Crystal & Symmetry & System & Method & net spin magnetic moment per cell [Bohr magnetons] & max. atomic spin moment m_s [Bohr magnetons] \\
\hline
CdCN2 & R-3m & Cr substituting for Cd, 1 in 8 & PBEsol & 3.981 & 3.150 \\